monoclinic AlCu2InO4 [#10] by DFT (PBE) -> calculated smallest valence-to-conduction band gap at the same k-point 1.032 eV